Computed values

Formula  Symmetry  Theory  Result
LiBaInSb₂  I4̄m2  r²SCAN  heat of formation -0.8 eV per atom
Rb₅CuO₂Te  P4/mmm  r²SCAN  average volume per atom 33 Å3/atom